Simulation summary

| compound | space group | theory | absorption of a small sphere in water (400 to 700 nm) [μm²/μm³] | absorption of a small sphere in water (700 to 1350 nm) [μm²/μm³] |
|---|---|---|---|---|
| Ru2PdAl3 | P4/mmm, tetragonal | DFT (r2SCAN) | 19 | 9.8 |